Computed values

Ge, interstitial Zn, neutral
functional: PBEsol
remark: from a small supercell, whose images affect the defect strongly; the host's gap nearly or wholly closes in this functional; sensitive to a small gap between the defect's levels
stretching force constant between Zn and Ge (the 4 nearest Ge): 3.0 eV/Å²
stretching force constant between Zn and Ge (the 5th to 10th nearest Ge): 1.2 eV/Å²